tetradymite-type Sb2SeTe2 (space group R-3m), sheet, 1 layer by PBE+D3(BJ) -> ⟨dNN⟩ 2.974 angstrom, vertical distance between the top and bottom atoms 7.075 angstrom, lattice parameter a 4.155 angstrom
PbSe, (001) film, about 9 Å thick, with Mg for the outermost Pb by SCAN -> VBM depth below vacuum 5.19 eV